DFT results

Task: estimate the optB86b-vdW result for AuGeAs (C2).
Answer: theoretical density 8.75 g/cm³ and D(E_F) 0.013 per eV per atom

Q: What does derived from perturbation theory for the dielectric response (r2SCAN) give for KSbS2 (C2/c)?
A: The highest principal index of refraction is 2.73 and the average Born effective charge of Sb is 2.86 e.

Q: What does HSE06 give for AuPO4 (gold(III) phosphate) (Ibam)?
A: The calculated E_g^dir is 2.80 eV.

Q: What does PBEsol give for ScMg6AlB4 (P-6m2)?
A: The net spin moment is 0.0 μ_B/atom.